Simulation summary

compound	case	theory	remark	result
amorphous MgAl2O4	one H2O molecule, at one cell's bottleneck, centred 1.09 Å from the nearest atom of the undisturbed glass, closest contact H to O 1.47 Å, at the transition state	r2SCAN+rVV10	a learned potential made the glass; bonds of the glass change; for the intact gas, which may also react with the glass; the gas reacts beyond the saddle	sum of the net Bader charges of the molecule's atoms -0.10 e; longest intramolecular bond length 1.011 angstrom; largest single-atom displacement of the glass network 1.04 angstrom; glass strain energy 2.73 eV
non-crystalline GeS2	one triplet O2 molecule, at the TS, bottleneck of one cell, d(center–nearest atom) = 2.42 Å in the unperturbed host, guest–host d_min = 2.94 Å for O···S	r2SCAN+rVV10	a learned potential made the glass; the search can miss sites where the gas takes an electron or reacts; the top is approximate, as no saddle converged	sum of the net Bader charges of the molecule's atoms -0.07 e; molecular spin population as a fraction of that of the isolated molecule 0.97; bond length r of the molecule 1.225 angstrom; largest single-atom displacement of the glass network 0.57 angstrom; glass strain energy 0.30 eV
borosilicate glass with four B to 15 Si (modelled as Si30B8O72)	one NH3 molecule, at one cell's lowest site, centred 2.19 Å from the nearest atom of the undisturbed glass, closest contact N to B 1.67 Å, at rest	r2SCAN+rVV10	the glass is a bond-switching model	sum of the net Bader charges of the molecule's atoms 0.07 e; longest intramolecular bond length 1.026 angstrom; largest single-atom displacement of the glass network 0.46 angstrom; glass strain energy 1.34 eV
non-crystalline LaAlO3	one H2 molecule, most stable site in a single supercell, center 2.4 Å from the nearest unperturbed host atom, shortest guest–host distance d(H–O) = 2.29 Å, static	r2SCAN+rVV10	a learned potential made the glass	sum of the net Bader charges of the molecule's atoms -0.03 e; bond length r of the molecule 0.759 angstrom; largest single-atom displacement of the glass network 0.18 angstrom; glass strain energy 0.06 eV
non-crystalline GeSe2	one CO molecule, most stable site in a single supercell, center 3.29 Å from the nearest unperturbed host atom, shortest guest–host distance d(C–Se) = 3.41 Å, static	r2SCAN+rVV10	a learned potential made the glass	sum of the net Bader charges of the molecule's atoms -0.06 e; bond length r of the molecule 1.139 angstrom; largest single-atom displacement of the glass network 0.24 angstrom; glass strain energy 0.02 eV
non-crystalline MgSiO3	one H2O molecule, at one cell's bottleneck, in a ring of 1 Mg, 4 Si and 5 O atoms, centred 1.8 Å from the nearest atom of the undisturbed glass, closest contact H to O 1.57 Å, at the transition state	r2SCAN+rVV10	a learned potential made the glass; bonds of the glass change; for the intact gas, which may also react with the glass; a lower path may be missing	sum of the net Bader charges of the molecule's atoms -0.04 e; longest intramolecular bond length 0.984 angstrom; largest single-atom displacement of the glass network 1.39 angstrom; glass strain energy 1.49 eV; residual deformation energy of the host after guest removal 0.16 eV
amorphous Si44O66 cell representing SiOₓ at x = 1.5	one NH3 molecule, most stable site in a single supercell, center 2.45 Å from the nearest unperturbed host atom, shortest guest–host distance d(N–Si) = 2.10 Å, static	r2SCAN+rVV10	the glass is a bond-switching model	sum of the net Bader charges of the molecule's atoms 0.05 e; longest intramolecular bond length 1.026 angstrom; largest single-atom displacement of the glass network 0.33 angstrom; glass strain energy 0.63 eV
non-crystalline Y2O3	one H2 molecule, most stable site in a single supercell, center 1.55 Å from the nearest unperturbed host atom, shortest guest–host distance d(H–O) = 2.40 Å, static	r2SCAN+rVV10	a learned potential made the glass; bonds of the glass change; for the intact gas, which may also react with the glass	sum of the net Bader charges of the molecule's atoms -0.05 e; bond length r of the molecule 0.763 angstrom; largest single-atom displacement of the glass network 1.91 angstrom; glass strain energy 0.29 eV; residual deformation energy of the host after guest removal 0.26 eV
low-density SiO2 glass	one NO molecule, most stable site in a single supercell, center 3.17 Å from the nearest unperturbed host atom, shortest guest–host distance d(N–O) = 2.97 Å, static	r2SCAN+rVV10	the glass is a bond-switching model; the search can miss sites where the gas takes an electron or reacts	sum of the net Bader charges of the molecule's atoms 0.00 e; molecular spin population as a fraction of that of the isolated molecule 0.99; bond length r of the molecule 1.164 angstrom; largest single-atom displacement of the glass network 0.03 angstrom; glass strain energy 0.00 eV
non-crystalline GeO2	one H2O molecule, most stable site in a single supercell, center 2.4 Å from the nearest unperturbed host atom, shortest guest–host distance d(H–O) = 1.77 Å, static	r2SCAN+rVV10	a learned potential made the glass	sum of the net Bader charges of the molecule's atoms 0.07 e; longest intramolecular bond length 0.990 angstrom; largest single-atom displacement of the glass network 0.33 angstrom; glass strain energy 0.58 eV
amorphous In2O3	one H2O molecule, at one cell's lowest site, centred 1.82 Å from the nearest atom of the undisturbed glass, closest contact H to O 1.30 Å, at rest	r2SCAN+rVV10	a learned potential made the glass; for the intact gas, which may also react with the glass; a lower site may be missing	sum of the net Bader charges of the molecule's atoms -0.04 e; longest intramolecular bond length 1.100 angstrom; largest single-atom displacement of the glass network 0.57 angstrom; glass strain energy 1.31 eV
non-crystalline Al2O3	one triplet O2 molecule, most stable site in a single supercell, center 2.36 Å from the nearest unperturbed host atom, shortest guest–host distance d(O–Al) = 2.37 Å, static	r2SCAN+rVV10	a learned potential made the glass; the search can miss sites where the gas takes an electron or reacts	sum of the net Bader charges of the molecule's atoms -0.15 e; molecular spin population as a fraction of that of the isolated molecule 0.94; bond length r of the molecule 1.226 angstrom; largest single-atom displacement of the glass network 0.18 angstrom; glass strain energy 0.17 eV